First-principles data

ReBr<sub>5</sub> (rhenium pentabromide) (space group P-1, #2) by r2SCAN+rVV10 => total magnetic moment per atom 0.33 μ_B/atom
Y<sub>3</sub>Rh<sub>2</sub>In (space group P4/mmm, #123) by r2SCAN (remark: metallic, and in good metals electrons carry most of the heat) => Wiedemann–Franz estimate of the electron thermal conductivity in PBEsol at 300 K 35 W/(m·K), Pugh ratio (K/G) 2.87, speed of longitudinal sound waves 4.20 km s⁻¹, transverse sound velocity 2.05 km s⁻¹, average speed of sound 2.30 km s⁻¹, Debye temperature T<sub>D</sub> 244 K, κ<sub>min</sub> 0.58 W/(m·K)
CuGaGeTe<sub>4</sub> (space group I-4, #82) by r2SCAN+rVV10 => G-modulus 24.1 GPa, Young's modulus E 60.1 GPa, Poisson ratio 0.25, mass density 5.87 g/cm³, bulk modulus (K) 39.6 GPa, universal elastic anisotropy index 0.63
TiMoCu (space group P4/nmm, #129) by r2SCAN => enthalpy of formation -0.17 eV atom⁻¹